At the GGA-PBEsol level, orthorhombic Al9 Nb1 Ti1 W1 [Fmm2] shows an elastic Debye temperature of 603.9 K.
According to r²SCAN, tetragonal Al2 C1 S1 [P-4m2] has an elastic Debye temperature of 706.0 K.